Calculated properties

With r2SCAN+U+rVV10, we obtain for the zinc cobalt chloride Zn2CoCl6 (C2/c, No. 15) an EFG Vzz (Zn) of 2.20 ×10²¹ V/m², an electric field gradient asymmetry η at the zinc nucleus of 0.26, a Zn quadrupolar coupling constant CQ (absolute value) of 6.48 MHz, a highest zero-field quadrupole resonance frequency of the Zn nuclei of 1.92 MHz, an EFG Vzz (Co) of 3.57 ×10²¹ V/m² and an electric field gradient asymmetry η at the cobalt nucleus of 0.30.

Calculations on the La-Pt-Al compound LaPtAl4 (Cmcm, No. 63) with r²SCAN yield an EFG Vzz (La) of 8.80 ×10²¹ V/m², an electric field gradient asymmetry η at the lanthanum nucleus of 0.41, a La quadrupolar coupling constant CQ (absolute value) of 43.8 MHz and a highest zero-field quadrupole resonance frequency of the La nuclei of 9.24 MHz.

With r²SCAN, we obtain for the Ba-In-Ga compound BaIn2Ga2 (I4/mmm, No. 139) an EFG Vzz (Ba) of 4.23 ×10²¹ V/m², an electric field gradient asymmetry η at the barium nucleus of 0.00, a Ba quadrupolar coupling constant CQ (absolute value) of 24.1 MHz, a highest zero-field quadrupole resonance frequency of the Ba nuclei of 12.1 MHz, an EFG Vzz (In) of -9.97 ×10²¹ V/m² and an electric field gradient asymmetry η at the indium nucleus of 0.00.

With r²SCAN, we obtain for the sodium hafnium tungsten oxide Na2HfWO6 (R-3, No. 148) an EFG Vzz (Na) of 0.93 ×10²¹ V/m², an electric field gradient asymmetry η at the sodium nucleus of 0.00, a Na quadrupolar coupling constant CQ (absolute value) of 2.34 MHz, a highest zero-field quadrupole resonance frequency of the Na nuclei of 1.17 MHz, an EFG Vzz (Hf) of 2.92 ×10²¹ V/m² and an electric field gradient asymmetry η at the hafnium nucleus of 0.00.

With r2SCAN+U, we obtain for the yttrium nickel cobalt oxide Y2NiCoO6 (R-3, No. 148) an EFG Vzz (Y) of 10.7 ×10²¹ V/m², an electric field gradient asymmetry η at the yttrium nucleus of 0.00, an EFG Vzz (Ni) of 0.104 ×10²¹ V/m², an electric field gradient asymmetry η at the nickel nucleus of 0.00, a Ni quadrupolar coupling constant CQ (absolute value) of 0.408 MHz and a highest zero-field quadrupole resonance frequency of the Ni nuclei of 0.204 MHz.

Calculations on CoRhP (P4/nmm) with r²SCAN yield an EFG Vzz (Co) of 0.65 ×10²¹ V/m², an electric field gradient asymmetry η at the cobalt nucleus of 0.00, a Co quadrupolar coupling constant CQ (absolute value) of 6.59 MHz, a highest zero-field quadrupole resonance frequency of the Co nuclei of 1.41 MHz, an EFG Vzz (Rh) of -1.15 ×10²¹ V/m² and an electric field gradient asymmetry η at the rhodium nucleus of 0.00.

With r²SCAN, we obtain for the lithium iron nitride LiFeN (Pnma, No. 62) an EFG Vzz (N) of 1.08 ×10²¹ V/m², an electric field gradient asymmetry η at the nitrogen nucleus of 0.69, a N quadrupolar coupling constant CQ (absolute value) of 0.532 MHz and a highest zero-field quadrupole resonance frequency of the N nuclei of 0.491 MHz.

Calculations on the barium manganese gallium sulfide Ba2MnGaS5 (Cmc21, No. 36) with r2SCAN+rVV10 yield an EFG Vzz (Mn) of 2.71 ×10²¹ V/m², an electric field gradient asymmetry η at the manganese nucleus of 0.77, a Mn quadrupolar coupling constant CQ (absolute value) of 21.6 MHz, a highest zero-field quadrupole resonance frequency of the Mn nuclei of 5.93 MHz, an EFG Vzz (Ga) of -5.07 ×10²¹ V/m² and an electric field gradient asymmetry η at the gallium nucleus of 0.17.